According to AM05, the (001) Ag2Zn3Ga2 surface [C2/m, no. 12] (d_slab = 13.0 Å) has a work function of 4.33 eV. According to HISS, the (001) IrCo surface [I41/amd, no. 141] (d_slab = 3.7 Å) has a calculated band gap of 0.00 eV. According to HSE06, a neutral H_{i} center in ordered Sn0.1Ge0.3Si0.6 [I-4m2, no. 119] (30-atom supercell, elemental reference states) (remark: doubtful: it includes the strain energy of another functional's geometry) has a formation energy of 1.72 eV. At the r2SCAN level, a Ge_{C} center in Mn2FeGaC [P2/m, no. 10] (1 of 6 replaced) shows a substitution energy of 2.46 eV. According to r2SCAN, the (110) surface of Sc3Rh2Pt [P4/mmm] (9.1 Å film) has a mean distance to the nearest neighbour of 2.716 Å, a distance between the film's outermost nuclei of 7.006 Å and a shortest distance between two atoms of 2.611 Å. At the DD-RSH-CAM level, a neutral V_{Na} center in Na2Pd3O4 [Immm, no. 71] (36-atom supercell) shows a calculated gap between filled and empty levels of 0.000 eV. According to r2SCAN, Cs2Pt3Se4 [Fmmm, no. 69] has a lattice constant a of 6.678 Å, a lattice constant b of 11.43 Å and a lattice constant c of 14.11 Å. According to r2SCAN, an Au_{Rh} center in Nb6MnRh [Pm-3, no. 200] (1 of 4 replaced) has a substitution energy of 0.62 eV. According to PBEsol, a Ge_{Sc} center (site 1 of 2) in Y3ScO6 [R-3, no. 148] (1 of 4 replaced) has a calculated widest gap near the Fermi level of 3.296 eV and a calculated gap between filled and empty levels of 0.117 eV. At the HSE06 level, FeCo4 [P-6m2, no. 187] shows a density of states within about 0.4 eV of the Fermi level of 0.473 states/eV per atom, a spin polarisation near the Fermi level of -53.72 % and a largest spin moment on one atom of 3.104 μB. At the r²SCAN+D3(BJ)-ATM level, the (100) Ca2ZrO4 surface [Pbam, no. 55] (d_slab = 11.4 Å) shows an ionization energy of 5.93 eV. At the HISS level, a neutral Zr_{Ag} center in ZrAu6Ag [C2/m, no. 12] (32-atom supercell) shows a density of states within about 0.4 eV of the Fermi level of 0.322 states/eV per atom. According to M05, P substituting for Te (site 2 of 2) in Cd5ZnS4Te2 [P3m1] (1 in 8) (remark: doubtful: the run may have ended in a false, metastable or unconverged electronic or spin state) has a calculated widest gap near the Fermi level of 0.808 eV, a net spin moment of the cell of 0.000 μB and a largest spin moment on one atom of 0.000 μB. According to LDA, a two-dimensional (2D) nanosheet of HfTaSe [P4/nmm, no. 129] (2-layer) has a work function of 4.23 eV. According to PBEsol, Ca2LaYAg2Te6 [C2/m, no. 12] has a volume of 29.3 Å³/atom. According to PET-MAD-S 1.6 (machine-learned potential), an Al_{Sn} center (site 1 of 4) in ordered SnS0.5Se1.5 [P3m1, no. 156] (1 of 12 replaced) (remark: doubtful: it includes the strain energy of another functional's geometry) has a substitution energy of -0.52 eV.